Computed values

At the r2SCAN meta-GGA level, Br3CsRu in P63/mmc shows a density of 5.03 g/cm³, an energy above competing phases of 109 meV/atom and a cohesive energy of 3.18 eV/atom.